Calculated properties

compound  symmetry  functional  result
C8H7I2NS2  Pna21  r2SCAN+rVV10  average Bader volume of C 10.8 Å3; average Bader volume of H 6.8 Å3; average Bader volume of N 11.1 Å3; average Bader volume of S 26.7 Å3; average Bader volume of I 45.4 Å3
C3H6O2  P21/c  r2SCAN+rVV10  B/G 2.39; longitudinal sound velocity 3.64 km s⁻¹; transverse speed of sound 1.89 km s⁻¹; Debye velocity 2.11 km s⁻¹; TD 312 K; minimum phonon thermal conductivity 1.0 W/(m K)